{"compound": "Cs2Au", "space_group": "P63/mmc", "system": "(10-12) surface", "method": "r2SCAN+rVV10", "WF [eV]": 1.87}
{"compound": "(190) Pt3PbSb2 surface", "space_group": "Cmcm, #63", "method": "r2SCAN", "WF [eV]": 4.57}